Mo₃Al (space group Pm3̄n), Cd dissolved, element-rich limits at μ_i = μ_i(pure element) or where a vacancy formation energy reaches zero, other compounds neglected / optB86b-vdW on r2SCAN geometries (remark: the same calculation in r2SCAN missed its lab check; this route is in doubt) / activation energy for Mo-vacancy-mediated diffusion at equilibrium under Mo-rich conditions, referenced to the most stable site 6.75 eV / Q (V_Mo mechanism, equilibrium, Al-rich, from the most stable site) 5.23 eV
initially bare bixbyite Y2O3(111), after adsorbing 4.6 HBr per nm², reaction HBr(g) → HBr(surface, split or whole), 1.94 nm² cell / HSE06//r2SCAN+rVV10 (remark: not checked against measurements; a rebuilt layer, which a real surface needn't reach) / mean energy change of the reaction on going from zero to this coverage -2.33 eV / coverage-averaged reaction energy, 3.1 nm⁻² → this coverage -1.73 eV
interstitial O in amorphous In-Ga oxide (In:Ga = 2:1), mean over sites, Fermi level at the conduction band minimum, against ½O2 / HSE06 (relaxed in HSE06) (remark: a learned potential made the glass; not checked against measurements, and a related check on crystals missed) / ΔE_f (charge -2) -0.70 eV
dissociation of adsorbed SiH₃N(CH₃)₂ into adsorbed N(CH₃)₂ and SiH₃ on the Si-terminated (112) surface of tetragonal WSi₂ carrying 18.5 W atoms per nm², surface cell area 1.24 nm² / optB88-vdW//rev-vdW-DF2 (remark: the same calculation in rev-vdW-DF2 missed its lab check on clean surfaces' barriers; the barrier may be too high, as the path starts above the reactants' lowest state; the layer is metastable; further bonds break past the saddle) / apparent activation barrier, referenced to the gas-phase reactant -2.71 eV
2 H added to a regular C-C bond near the interface of SiO₂ on polar-face 4H-SiC (model 4), 1.1 Å inside 4H-SiC from interface 1, SiO₂/4H-SiC on the (0001) Si face / TASK (remark: one site in one model; a metastable level in HSE06; the passivant doesn't stay bonded at the defect; its depth differs with its charge; the same calculation in HSE06 missed its lab check) / ε(+2/+1) − E_VBM, 4H-SiC 0.49 eV
Si/1H-WSe₂ (one Si atom, pristine free-standing monolayer), at its landing spot on the sheet / r2SCAN+rVV10 / highest harmonic wavenumber of the guest with the sheet frozen 247 cm⁻¹
Si/Ti-terminated TiSi(210) surface covered by a layer of F atoms, axes b < c < a, 5.1 F atoms/nm² / BEEF-vdW on rescaled rev-vdW-DF2 geometries (remark: the same calculation in rev-vdW-DF2 missed its lab check on pure metals) / mean adsorption energy per F atom, F taken from gaseous HF minus ½ H₂, negative if exothermic -1.23 eV
a-InGaZnO₄ (low density, 5.53 g/cc), O atom (bonded to 1 In, 1 Ga and 1 Zn; 2.93 Å from the defect) at an O vacancy with one H 3.2 Å away (charge -1; as H on metal; the missing O was bonded to 3 In and 1 Ga; the metals nearest to the vacant site are Zn at 1.4 Å, In at 1.8 Å, In at 2.3 Å, Ga at 3.0 Å and Ga at 3.5 Å) / HSE06 on r2SCAN geometries (remark: such values missed their lab check; a learned potential made the glass; metals trap two of the electrons, and in HSE06 such forms are almost never as stable as charge +1; includes a lasting rearrangement of the glass) / electric quadrupole coupling constant C_Q of the O-17 nucleus 4.77 MHz
Sb on Hf's site in amorphous Hf41Si11N48, mean over sites / RPBE on r2SCAN geometries (remark: not checked against measurements; a learned potential made the glass) / ΔE_sub, reference: bulk Sb, bulk Hf 3.63 eV
AlAs (F-43m) with Sn on 1.56% of the Al sites (3.4×10²⁰ cm⁻³), periodic array of neutral dopants, at the undoped r2SCAN lattice, no spin-orbit coupling / TASK on r2SCAN geometries (remark: the same calculation in HSE06 missed its lab check; dopant states pin the Fermi level, so the carrier count is an estimate) / computed doping-induced band gap change between the host-like band edges -0.016 eV
amorphous In-Ga-Zn oxide (In:Ga:Zn = 1:1:2), O atom (bonded to 1 In and 2 Ga; 2.84 Å from the defect) at interstitial H (charge -1; as a hydroxyl; nearest metals Zn at 2.5 Å, Zn at 2.6 Å, Ga at 2.7 Å, In at 2.9 Å and Zn at 3.0 Å) / DFT-r2SCAN (remark: not checked against measurements; a learned potential made the glass; metals trap two of the electrons, and in HSE06 such forms are almost never as stable as charge +1; includes a lasting rearrangement of the glass; without the cell's charged background, about 0.2 eV higher per unit of positive charge; with the core hole its sign may differ) / initial-state ΔBE(O 1s) vs. the O mean in the defect-free film 0.53 eV / initial-state contribution to the O 1s binding energy shift, referenced to the same atom with no defect present -0.10 eV
amorphous Al₂O₃ film between (0001)-oriented ruthenium electrodes, Ru atom (bonded to 1 O at 2.14 Å and 9 Ru at 2.58 to 2.81 Å; in the electrode's outer plane) in a stack / DFT-r2SCAN (remark: one small model of the interface; the stack has a lower, rebuilt form) / Bader partial charge q of ruthenium (ground state) 0.15 e
a-Ga₂O₃, O atom (bonded to 3 Ga; 3.18 Å from the defect) at an O vacancy (charge +2; the missing O was bonded to 3 Ga; nearest metals Ga at 1.6 Å, Ga at 2.1 Å, Ga at 2.2 Å, Ga at 3.1 Å and Ga at 3.3 Å) / DFT-r2SCAN (remark: not checked against measurements; a learned potential made the glass; includes a lasting rearrangement of the glass; without the cell's charged background, about 0.2 eV higher per unit of positive charge; with the core hole its sign may differ) / initial-state ΔBE(O 1s) vs. the O mean in the defect-free film -0.65 eV / initial-state contribution to the O 1s binding energy shift, referenced to the same atom with no defect present 0.32 eV
chlorine-terminated m-HfO₂(1̄11) with a Cl surface density of 9.2 nm⁻², reaction Hf* + 4 Cl* + 2 H2O(g) → Hf vacancy + HfCl2(OH)2(g) + 2 HCl(g) at a top Hf atom (originally bonded to 4 O and 3 Cl), 1.31 nm² surface cell / rev-vdW-DF2//r2SCAN+rVV10 (remark: r2SCAN+rVV10 missed its lab check on which materials etch; includes the strain of a crowded layer; may include a rearrangement of the surface) / overall reaction energy per atom removed 1.29 eV
RuHF₄* dissociation to RuF₄* + H* on the RuAl(110) surface exposing both Al and Ru / harmonic transition-state theory on r2SCAN+rVV10//rev-vdW-DF2 (remark: the same calculation in rev-vdW-DF2 missed its lab check on barriers; the slab's lower magnetic state isn't used) / log10 of the forward rate coefficient in s⁻¹ at 200 °C 12.6 / log10 of the forward rate coefficient in s⁻¹ at 300 °C 12.8 / log10 of the forward rate coefficient in s⁻¹ at 400 °C 13.0
clean α-Al₂O₃(0001) surface, ordered monolayer of the phosphonic acid C11H26NO3P (R-PO(OH)2 → RPO3H* + H*, R = 11-aminoundecyl, H* on a surface anion), 1-molecule cell, 2.56 molecules/nm² / BEEF-vdW on rev-vdW-DF2 geometries (remark: this kind of calculation missed its lab check; such changes were mostly too negative; protons moved, so the layer isn't quite the equation's product; includes a rearrangement of the surface) / work function shift relative to the uncoated surface, from the vacuum potential step in the absence of band bending -0.05 eV
CH2 adsorbed on Mo(110) precovered with 2.3 (EtCp) per nm², 1.75 nm² cell / RPBE//rev-vdW-DF2 (remark: the same calculation in rev-vdW-DF2 missed its lab check on clean surfaces; the clean surface's cell may differ in width) / adsorption energy relative to that on the clean surface (positive = destabilized) 0.47 eV
zinc on the aluminum site near the interface of a-Al₂O₃ on a-In₃GaZn₂O₈, z = 0.3 Å into a-Al₂O₃ (z = 0 at interface 1), bonding neighbors: 4 O / DFT-HSE06 (remark: one site in one model) / net spin magnetic moment in charge state 0 1 μ_B / Zn–O bond length, the shortest bond of the Zn atom, in charge state 0 1.902 Å / IAO atomic charge of Zn for the defect in charge state 0 1.56 e / largest atomic Hirshfeld spin population, on O, charge state 0 0.64 μ_B
aqueous Si-O bond cleavage by HF in the silylated oxide or low-k film cluster model Si(CH₂CH₂CF₃)(CH₃)₂-OSiH₃, explicit solvation by 3 further H2O, 1 mol dm⁻³ etchant, by an associative mechanism / ωB97M-V/C-PCM//B3LYP-D4 (remark: this method missed its lab check) / ΔG‡(25 °C, largest rise from reactants or any earlier minimum) 121.3 kJ mol⁻¹ / lg(k/s⁻¹) per bond from Eyring theory at 25 °C and c(etchant) = 1 mol/L -8.5
α-cristobalite SiO₂(101) with single silanols (one OH per surface Si) at 4.9 per nm², reaction O-Cu(hfac)* + H2O → O-Cu(OH)* + Hhfac (co-reactant's ligand exchange; following O-H* + Cu(hfac)2 → O-Cu(hfac)* + Hhfac; the grafted Cu is bonded to one O of the surface), 1.63 nm² surface cell / r2SCAN+rVV10 / net Bader charge of the reacting Cu atom at the saddle point 1.25 e
bare NiAl (110) substrate, Ta atom (in a molecule with no bond to the surface; bonded to 5 N) of intact adsorbed Ta(NMe2)5, θ = 1.08 nm⁻² / PBEsol ΔSCF on r2SCAN+rVV10 geometries (remark: not checked against measurements; a charge-transfer final state, so the main line may lie higher; less sure for a transition metal in a compound) / core-level Ta 4f7/2 binding-energy shift (relative to Ta bonded to 5 N in gaseous Ta(NMe2)5, after adding the adsorbate-free surface's work function) -0.28 eV
reaction SiH₃Cl* → SiH₃* + Cl* on Ni-terminated δ-Ni₂Si(100) (axes b < a < c) precovered with 2.9 PF₃ per nm², surface cell area 1.05 nm² / harmonic transition-state theory on optB88-vdW//rev-vdW-DF2 (remark: the same calculation in rev-vdW-DF2 missed its lab check on clean surfaces' barriers; the barrier may be too high, as the path starts above the reactants' lowest state; the layer rearranges into a higher form than its reference, and a lower one may exist) / log₁₀ of the reaction probability per gas-surface collision at 300 °C, without blocking by the layer 0.0
Rh(C5HF6O2)(CO)₂ adsorbed on Rh(100), hfac: hexafluoroacetylacetonate / r2SCAN+rVV10//rev-vdW-DF2 (remark: the same calculation in rev-vdW-DF2 missed its lab check) / E_ads (negative if bound) -5.20 eV / formation energy (reference states: Rh(s), CH₄(g), H₂O(g), HF(g), H₂(g)) 10.21 eV
O vacancy with added H and F near the interface of orthorhombic Hf0.5Zr0.5O2(100) on amorphous SiO2, at a depth of 0.7 Å in orthorhombic Hf₀.₅Zr₀.₅O₂, measured from interface 1 / HISS (remark: one site in one model; its depth differs with its charge; the same calculation in HSE06 missed its lab check) / position of the +2/0 level above the valence-band top of orthorhombic Hf₀.₅Zr₀.₅O₂ 4.95 eV / position of the 0/-2 level above the valence-band top of orthorhombic Hf₀.₅Zr₀.₅O₂ 5.95 eV